Compound & Symmetry & Case & Functional & Remark & Result & lab value \\
\hline
Ca2SnO4 & Pbam & +3% biaxial strain in the (100) plane & rigid-ion Morse (force field) & - & elastic strain energy 17.36 meV/atom; mean biaxial stress (tension positive) 6.739 GPa & - \\
orthorhombic molybdenum(VI) fluoride & - & uniaxially strained by +0.75% along [001] & GW (G₀W₀@r2SCAN) & - & theoretical lowest direct bandgap 7.616 eV & - \\
Cu$_2$ZnSnSe$_2$Te$_2$ & P1 & ordered P1 structure with 50% unlike-atom pairs & DFT-PBEsol & - & ΔE$_f$ -0.21 eV/atom & - \\
SrCaAg$_4$Ge$_2$S$_8$ & P222 & - & MN15 & - & theoretical lowest direct bandgap 3.040 eV & - \\
TiW$_2$Cu & P4mm & - & DFT-PBEsol & - & volume 14.7 Å^3/atom & - \\
Mn3Pt & Pm-3n & - & PET-OMat-S (machine-learned potential) & not the ground state & ΔE$_f$ -0.15 eV/atom & - \\
YGaN$_2$ & P-3m1 & - & MACE-MPA-0 (machine-learned potential) & without LO-TO splitting & highest-frequency Γ mode without LO–TO splitting 575 1/cm & - \\
tin(II) sulfide & P2$_1$/m & - & r2SCAN+rVV10 & - & avg. NN distance at the Sn site (3 neighbors) 2.671 Å & - \\
Li$_2$PbPH & Cmcm & - & r2SCAN+rVV10 & - & D(E) averaged from about 0.2 eV below to about 0.2 eV above E$_F$ 0.075 states/eV per atom & - \\
EuCa$_6$ & R-3 & -1.2% (0001) biaxial strain & DFT-PBEsol & - & volume 39.0 Å^3/atom & - \\
UPtIn & P-62m & (10-10) biaxial strain, ε$_∥$ = +4.5%, ε$_⊥$ = 0 & DFT-PBEsol & - & total magnetic moment per atom 0.78 μB/atom & unstrained UPtIn (Fe2P type, P-62m): saturation moment per atom 0.0833 μB (polycrystal, 4.2 K, spontaneous moment) \\
MnOF & P4$_1$2$_1$2 & - & PET-OMat-S (machine-learned potential) & not the ground state & volume 11.2 Å^3/atom & - \\
CaOsCoC$_2$ & I-4m2 & - & DFT-HSE06 & - & stiffness matrix element C33 184.4 GPa; stiffness matrix element C44 5.77 GPa; isotropic Poisson ratio (VRH) 0.345 & - \\
Fe$_6$SiGe & P4/mmm & nonmagnetic calculation & rMGGAC & - & D(E) averaged from about 0.2 eV below to about 0.2 eV above E$_F$ 1.496 states/eV per atom & - \\
C$_8$H$_6$I$_4$ & P-1 & at 6 GPa & r2SCAN+D3(BJ) & - & theoretical electronic band gap 1.96 eV & - \\
La$_3$B$_2$C$_2$O$_2$ & C2/m & - & MACE-MPA-0 (machine-learned potential) & - & ΔE$_f$ -1.46 eV/atom & - \\